Calculated properties

We ran r2SCAN on calcium incorporated on the aluminum sublattice in OsAl (space group #221) (rich limits from the elemental reference phases or the onset of spontaneous vacancy formation, neglecting secondary compound phases) (remark: not checked against measurements) and found that its defect formation energy of dissolved Ca, Os-rich chemical potentials, bulk Ca reference is 3.07 eV and its defect formation energy of dissolved Ca, Al-rich chemical potentials, bulk Ca reference is 3.96 eV.
We ran PBEsol on r²SCAN geometries on cadmium at a substitutional site in Rh (space group #225) (remark: not checked against measurements) and found that its dissolution energy of Cd, referenced to bulk Cd is 0.51 eV.
We ran r²SCAN+rVV10 on rescaled r²SCAN geometries on the V_N–F complex in V2N (space group #162) (most stable of the inequivalent N sites, F next to 6 V, N vacancy formation counted, F source HF → H2, removed N referenced to pure N) (remark: not checked against measurements) and found that its dissolution energy neglecting zero-point vibrations is 4.81 eV and its solution energy including r2SCAN zero-point energy is 4.76 eV.
When manganese incorporated on the nitrogen sublattice in Ta4N5 (space group #87) (lowest-energy inequivalent site) is calculated with optB86b-vdW on r²SCAN geometries (remark: not checked against measurements), the Mn impurity formation energy, referenced to bulk Mn and N2 is 3.19 eV.
We ran rev-vdW-DF2 on r²SCAN+rVV10 geometries on one H2 molecule in amorphous As2Se3 (at one cell's lowest site, centred 3.09 Å from the nearest atom of the undisturbed glass, closest contact H to Se 2.98 Å) (remark: not checked against measurements; a learned potential made the glass) and found that its incorporation energy E_inc (free-gas reference, negative means bound) is -0.09 eV.
We ran r2SCAN on an added Sn atom in a-Ti38B25N37 (atom relaxed after insertion at the largest voids, unweighted mean over sites) (remark: not checked against measurements; a learned potential made the glass) and found that its heat of solution relative to bulk Sn is 1.95 eV.
When tantalum incorporated on the palladium sublattice in Pd2Si (space group #189) (lowest-energy inequivalent site) is calculated with RPBE on r²SCAN geometries (remark: not checked against measurements), the Ta impurity formation energy, referenced to bulk Ta and bulk Pd is 1.10 eV.
When gallium incorporated on the ruthenium sublattice in Ru2Al3 (space group #139) (rich limits from the elemental reference phases or the onset of spontaneous vacancy formation, neglecting secondary compound phases) is calculated with PBEsol on r²SCAN geometries (remark: not checked against measurements), the defect formation energy of dissolved Ga, Ru-rich chemical potentials, bulk Ga reference is 1.61 eV and the defect formation energy of dissolved Ga, Al-rich chemical potentials, bulk Ga reference is -0.06 eV.
We ran RPBE on r²SCAN geometries on the iridium interstitial in TaSi2 (space group #180) (remark: not checked against measurements) and found that its dissolution energy of Ir, referenced to bulk Ir is 2.41 eV.
We ran r2SCAN on the iridium interstitial in Ta2N (space group #162) (remark: not checked against measurements; a lower, disordered structure isn't counted) and found that its dissolution energy of Ir, referenced to bulk Ir is 6.46 eV.
We ran r2SCAN on an extra Pt atom in amorphous Ti47N33O20 (relaxed from the largest voids, mean over sites) (remark: not checked against measurements; a learned potential made the glass; the glass settled further at some sites) and found that its heat of solution relative to bulk Pt is 0.45 eV.
When the rhenium interstitial in W2C (space group #162) is calculated with PBEsol on r²SCAN geometries (remark: not checked against measurements), the dissolution energy of Re, referenced to bulk Re is 6.19 eV.
We ran PBEsol on r²SCAN geometries on an extra Zn atom in amorphous Y2O3 (charge 0, mean over cells' lowest sites) (remark: not checked against measurements; a learned potential made the glass; the glass settled further in some cells) and found that its heat of solution relative to bulk Zn is 0.41 eV and its formation energy with μ_Zn set to the energy of an isolated Zn atom is -1.17 eV.
When an extra Ti atom in amorphous Cu50Zr50 (relaxed from the largest voids, mean over sites) is calculated with r2SCAN (remark: not checked against measurements; a learned potential made the glass), the heat of solution relative to bulk Ti is 0.55 eV and the solution energy at the saddle point of the lowest-barrier hop, relative to bulk Ti is 1.25 eV.
We ran RPBE on r²SCAN geometries on tin incorporated on the carbon sublattice in ZrC (space group #225) (remark: not checked against measurements) and found that its dissolution energy of Sn with bulk Sn and diamond as reference states is 5.64 eV.
When Rh on Ta's site in TaC (space group Fm-3m) (rich limits set by the pure elements or spontaneous vacancies, ignoring other compounds) is calculated with RPBE on r²SCAN geometries (remark: not checked against measurements), the defect formation energy of dissolved Rh, Ta-rich chemical potentials, bulk Rh reference is 2.76 eV and the defect formation energy of dissolved Rh, C-rich chemical potentials, bulk Rh reference is 2.34 eV.
When one CO molecule in amorphous GeS2 (at one cell's lowest site, centred 3.59 Å from the nearest atom of the undisturbed glass, closest contact O to S 3.32 Å) is calculated with r²SCAN on r²SCAN+rVV10 geometries (remark: not checked against measurements; a learned potential made the glass), the incorporation energy E_inc (free-gas reference, negative means bound) is -0.08 eV.
When Ge on Ni's site in Ni3Si (space group Pm-3m) (rich limits set by the pure elements or spontaneous vacancies, ignoring other compounds) is calculated with optB86b-vdW on r²SCAN geometries (remark: not checked against measurements), the defect formation energy of dissolved Ge, Ni-rich chemical potentials, bulk Ge reference is 0.63 eV and the defect formation energy of dissolved Ge, Si-rich chemical potentials, bulk Ge reference is 0.03 eV.
We ran PBEsol on rescaled r²SCAN geometries on the V_B–F complex in TaB2 (space group #191) (fluorine uptake from gaseous F2 at a site bordered by 1 B, counting the cost of creating the vacancy by moving one B to its elemental phase) (remark: not checked against measurements; the real crystal is probably full of vacancies, unlike this ideal one) and found that its dissolution energy neglecting zero-point vibrations is 1.28 eV and its solution energy including r2SCAN zero-point energy is 1.33 eV.
When an extra Ni atom in amorphous La2O3 (charge +2, Fermi level at mid-gap, mean over cells' lowest sites) is calculated with DD-PBE0 on r²SCAN geometries (remark: not checked against measurements; a learned potential made the glass; the glass settled further in some cells), the formation energy with μ_Ni set to the energy of an isolated Ni atom is -3.73 eV.
We ran optB86b-vdW on r²SCAN geometries on Mo on Sc's site in ScAl (space group Pm-3m) (remark: not checked against measurements) and found that its Mo impurity formation energy, referenced to bulk Mo and bulk Sc is 1.76 eV.
We ran PBEsol on r²SCAN geometries on an extra Ti atom in organosilicate glass (SiCOH) with CH2 as a quarter of its bridges (defect charge +1, E_F at mid-gap, mean over cells (lowest-energy site in each)) (remark: not checked against measurements; the glass is a bond-switching model) and found that its heat of solution relative to bulk Ti is 2.05 eV and its formation energy with μ_Ti set to the energy of an isolated Ti atom is -3.78 eV.
We ran r2SCAN on an added Ti atom in a-SiO2 (defect charge +3, E_F at mid-gap, mean over cells (lowest-energy site in each)) (remark: not checked against measurements; a learned potential made the glass) and found that its heat of solution relative to bulk Ti is 3.60 eV and its formation energy with μ_Ti set to the energy of an isolated Ti atom is -1.04 eV.
When an isolated Rh atom dissolved in bond-switching-generated amorphous SiO2 of standard density (defect charge +2, E_F at mid-gap, mean over cells (lowest-energy site in each)) is calculated with r²SCAN+rVV10 on r²SCAN geometries (remark: not checked against measurements; the glass is a bond-switching model), the heat of solution relative to bulk Rh is 5.94 eV and the formation energy with μ_Rh set to the energy of an isolated Rh atom is 0.16 eV.
When cadmium incorporated on the aluminum sublattice in RuAl (space group #221) is calculated with RPBE on r²SCAN geometries (remark: not checked against measurements), the Cd impurity formation energy, referenced to bulk Cd and bulk Al is 3.02 eV.
We ran DD-PBE0 on r²SCAN geometries on borosilicate glass with four B for every 15 Si, containing one interstitial Ag atom (net charge 0, mean of per-cell minimum-energy sites) (remark: not checked against measurements; the glass is a bond-switching model) and found that its formation energy with μ_Ag set to the energy of an isolated Ag atom is 0.10 eV.
When Bi on Ti's site in Ti2N (space group P42/mnm) (rich limits set by the pure elements or spontaneous vacancies, ignoring other compounds) is calculated with optB86b-vdW on r²SCAN geometries (remark: not checked against measurements), the defect formation energy of dissolved Bi, Ti-rich chemical potentials, bulk Bi reference is 5.34 eV and the defect formation energy of dissolved Bi, N-rich chemical potentials, bulk Bi reference is 3.16 eV.
We ran optB86b-vdW on r²SCAN geometries on Na on Rh's site in RhSi (space group Pnma) (rich limits set by the pure elements or spontaneous vacancies, ignoring other compounds) (remark: not checked against measurements) and found that its defect formation energy of dissolved Na, Rh-rich chemical potentials, bulk Na reference is 3.42 eV and its defect formation energy of dissolved Na, Si-rich chemical potentials, bulk Na reference is 1.85 eV.
We ran PBEsol on r²SCAN geometries on manganese incorporated on the aluminum sublattice in NbAl3 (space group #139) (lowest-energy inequivalent site) (remark: not checked against measurements) and found that its Mn impurity formation energy, referenced to bulk Mn and bulk Al is 1.19 eV.
When the V_Zr–S complex in ZrN (space group #225) (S neighboring 1 N, incl. Zr vacancy formation, μ_S from H2S with H2 as product, μ_Zr from pure Zr) is calculated with PBEsol on rescaled r²SCAN geometries (remark: not checked against measurements), the dissolution energy neglecting zero-point vibrations is 6.41 eV and the solution energy including r2SCAN zero-point energy is 6.33 eV.
When the sulfur interstitial in PtAl2 (space group #225) (most stable site, S replaces Pt and kicks it off its lattice site, S bonded to 8 Al, displaced Pt off-lattice, S referenced to S2 gas) is calculated with PBEsol on rescaled r²SCAN geometries (remark: not checked against measurements; the lowest interstitial has a host atom off its site, which may take a high barrier to reach; in the undisturbed crystal it would dissolve less, bind to vacancies much more strongly and perhaps move faster), the dissolution energy neglecting zero-point vibrations is -1.14 eV and the solution energy including r2SCAN zero-point energy is -1.13 eV.
We ran PBE0-D3(BJ) on r²SCAN+rVV10 geometries on one He atom in vitreous Y2O3 (at the minimum-energy site of one simulation cell, centre 2.25 Å from the closest atom of the guest-free glass, closest contact He···Y = 2.32 Å) (remark: not checked against measurements; a learned potential made the glass) and found that its incorporation energy E_inc (free-gas reference, negative means bound) is 0.41 eV.